According to r2SCAN+rVV10, BaYSe2 (R-3m) has a minimum Y–Se interatomic distance of 2.91 angstrom and a minimum Ba–Se interatomic distance of 3.23 angstrom.